First-principles data

## NbSiC2 in Pmc21
PBEsol+DMFT results
long-time d-shell moment in the paramagnet (maximum over sites): 0.076 μB
maximum instantaneous local moment of a d shell: 1.651 μB
quasiparticle mass renormalisation: 1.071

## Nb6InSn intermetallic in Pm-3, no. 200, 1 + 1 superlattice
PBEsol+DMFT results
long-time d-shell moment in the paramagnet (maximum over sites): 0.198 μB
maximum instantaneous local moment of a d shell: 1.751 μB
quasiparticle mass renormalisation: 1.141

## Os2MnCoSn8 intermetallic in P42_12, no. 90, 2 + 2 superlattice
PBEsol+DMFT results
long-time d-shell moment in the paramagnet (maximum over sites): 2.922 μB
maximum instantaneous local moment of a d shell: 3.187 μB

## CrMnAsP in Pm, no. 6, 1 + 1 superlattice
PBEsol+DMFT results
long-time d-shell moment in the paramagnet (maximum over sites): 1.438 μB
maximum instantaneous local moment of a d shell: 2.334 μB
quasiparticle mass renormalisation: 2.314

## PtPdNiAl intermetallic in Pmmm, no. 47
PBEsol+DMFT results
long-time d-shell moment in the paramagnet (maximum over sites): 0.387 μB
maximum instantaneous local moment of a d shell: 1.034 μB
quasiparticle mass renormalisation: 1.942

## TiGeO4 in I4_1/a, no. 88
PBEsol+DMFT results
long-time d-shell moment in the paramagnet (maximum over sites): 0.000 μB
maximum instantaneous local moment of a d shell: 1.154 μB

## VSe2 in R3m
PBEsol+DMFT results
long-time d-shell moment in the paramagnet (maximum over sites): 0.613 μB
maximum instantaneous local moment of a d shell: 1.923 μB
quasiparticle mass renormalisation: 1.599

## manganese aluminum gallium germanide (Mn2Al4GaGe) in P-6m2, no. 187, 1 + 1 superlattice
PBEsol+DMFT results
long-time d-shell moment in the paramagnet (maximum over sites): 0.921 μB
maximum instantaneous local moment of a d shell: 2.078 μB
quasiparticle mass renormalisation: 1.665

## titanium oxide (Ti6O) in P-31m, no. 162
PBEsol+DMFT results
long-time d-shell moment in the paramagnet (maximum over sites): 0.113 μB
maximum instantaneous local moment of a d shell: 1.646 μB
quasiparticle mass renormalisation: 1.237

## YZrNi2Al intermetallic in Imm2, no. 44
PBEsol+DMFT results
long-time d-shell moment in the paramagnet (maximum over sites): 0.057 μB
maximum instantaneous local moment of a d shell: 1.016 μB
quasiparticle mass renormalisation: 1.091

## ordered MnRhCoAl0.5Ga0.5 in P-4m2, no. 115, 1 + 1 superlattice
PBEsol+DMFT results
long-time d-shell moment in the paramagnet (maximum over sites): 3.602 μB
maximum instantaneous local moment of a d shell: 3.759 μB

## cobalt selenide (CoSe), isolated sheet, two layers, parallel, Se over a hollow
PBEsol+DMFT results
long-time d-shell moment in the paramagnet (maximum over sites): 0.327 μB
maximum instantaneous local moment of a d shell: 1.527 μB
quasiparticle mass renormalisation: 1.606

## VFeNiPt intermetallic in P4/mmm, no. 123, 2 + 2 superlattice
PBEsol+DMFT results
long-time d-shell moment in the paramagnet (maximum over sites): 1.121 μB
maximum instantaneous local moment of a d shell: 2.108 μB
quasiparticle mass renormalisation: 2.031

## YSc2Pd3 intermetallic in P4/mmm, no. 123
PBEsol+DMFT results
long-time d-shell moment in the paramagnet (maximum over sites): 0.024 μB
maximum instantaneous local moment of a d shell: 0.745 μB
quasiparticle mass renormalisation: 1.006

## MnCo2 in Fd-3m
PBEsol+DMFT results
long-time d-shell moment in the paramagnet (maximum over sites): 3.710 μB
maximum instantaneous local moment of a d shell: 3.839 μB

## calcium manganese oxide (CaMnO2) in Pmmm, no. 47, 3 + 3 superlattice
PBEsol+DMFT results
long-time d-shell moment in the paramagnet (maximum over sites): 4.864 μB
maximum instantaneous local moment of a d shell: 4.878 μB

## TaNbFe2Ni4 in P4/mmm, 1 + 1 superlattice
PBEsol+DMFT results
long-time d-shell moment in the paramagnet (maximum over sites): 0.591 μB
maximum instantaneous local moment of a d shell: 1.811 μB
quasiparticle mass renormalisation: 1.611

## TiNi2Pt2 intermetallic in P2/m, no. 10, 1 + 1 superlattice
PBEsol+DMFT results
long-time d-shell moment in the paramagnet (maximum over sites): 0.373 μB
maximum instantaneous local moment of a d shell: 1.632 μB
quasiparticle mass renormalisation: 1.654

## manganese zinc molybdenum oxide (MnZnMo2O8) in P-1, no. 2, 2 + 2 superlattice
PBEsol+DMFT results
long-time d-shell moment in the paramagnet (maximum over sites): 4.731 μB
maximum instantaneous local moment of a d shell: 4.761 μB

## Y2PdAg intermetallic in Fm-3m, no. 225
PBEsol+DMFT results
long-time d-shell moment in the paramagnet (maximum over sites): 0.017 μB
maximum instantaneous local moment of a d shell: 0.744 μB
quasiparticle mass renormalisation: 1.004

## niobium molybdenum boride (NbMoB4) in P6/mmm, no. 191, 1 + 1 superlattice
PBEsol+DMFT results
long-time d-shell moment in the paramagnet (maximum over sites): 0.142 μB
maximum instantaneous local moment of a d shell: 1.742 μB
quasiparticle mass renormalisation: 1.093

## ordered Zr0.5Ti0.5Te in P-6m2, no. 187, 2 + 2 superlattice
PBEsol+DMFT results
long-time d-shell moment in the paramagnet (maximum over sites): 0.149 μB
maximum instantaneous local moment of a d shell: 1.712 μB
quasiparticle mass renormalisation: 1.196

## RhCu3 intermetallic in I4/mmm, no. 139
PBEsol+DMFT results
long-time d-shell moment in the paramagnet (maximum over sites): 0.136 μB
maximum instantaneous local moment of a d shell: 1.111 μB
quasiparticle mass renormalisation: 1.149

## Fe6AlCd intermetallic in P-4m2, no. 115, 2 + 2 superlattice
PBEsol+DMFT results
long-time d-shell moment in the paramagnet (maximum over sites): 1.923 μB
maximum instantaneous local moment of a d shell: 2.377 μB

## RuPt4Au intermetallic in Amm2, no. 38
PBEsol+DMFT results
long-time d-shell moment in the paramagnet (maximum over sites): 0.473 μB
maximum instantaneous local moment of a d shell: 1.683 μB
quasiparticle mass renormalisation: 1.139

## iron tungsten phosphide (FeWP2) in P6_3/mmc, no. 194
PBEsol+DMFT results
long-time d-shell moment in the paramagnet (maximum over sites): 0.341 μB
maximum instantaneous local moment of a d shell: 1.645 μB
quasiparticle mass renormalisation: 1.358

## manganese cobalt silicide (MnCoSi) in P6_3/mmc, no. 194
PBEsol+DMFT results
long-time d-shell moment in the paramagnet (maximum over sites): 2.333 μB
maximum instantaneous local moment of a d shell: 2.804 μB

## HfFe2Al intermetallic in Fm-3m, no. 225
PBEsol+DMFT results
long-time d-shell moment in the paramagnet (maximum over sites): 0.442 μB
maximum instantaneous local moment of a d shell: 1.712 μB
quasiparticle mass renormalisation: 1.530

## MgZrCo4 intermetallic in F-43m, no. 216
PBEsol+DMFT results
long-time d-shell moment in the paramagnet (maximum over sites): 0.346 μB
maximum instantaneous local moment of a d shell: 1.461 μB
quasiparticle mass renormalisation: 1.632

## ordered Mo0.5W0.5Si0.5Ge1.5 in Amm2, no. 38, 1 + 1 superlattice
PBEsol+DMFT results
long-time d-shell moment in the paramagnet (maximum over sites): 0.041 μB
maximum instantaneous local moment of a d shell: 1.695 μB
quasiparticle mass renormalisation: 1.036

## cobalt gallium germanide (Co2GaGe) in Fm-3m, no. 225
PBEsol+DMFT results
long-time d-shell moment in the paramagnet (maximum over sites): 0.341 μB
maximum instantaneous local moment of a d shell: 1.371 μB
quasiparticle mass renormalisation: 1.646

## WMoAsPBr2 in P3m1, no. 156, 2 + 2 superlattice
PBEsol+DMFT results
long-time d-shell moment in the paramagnet (maximum over sites): 0.054 μB
maximum instantaneous local moment of a d shell: 1.720 μB
quasiparticle mass renormalisation: 1.054